Crystal  Case  Theory  Remark  Isotropic hyperfine parameter a for ²⁷Al [MHz]  ²⁷Al anisotropic hyperfine constant b (A∥ = a + 2b) [MHz]
α-aluminum oxide  (C_O–Ga_Al) defect complex, charge 0, spin 1, about C1 symmetry, nucleus: Al with 5 O at 1.83 to 2.06 Å and 1 C at 2.08 Å, 2.08 Å from the atom with the most spin  DD-PBE0 on HSE06 geometries  the isotropic part lacks core polarization  33.2  6.07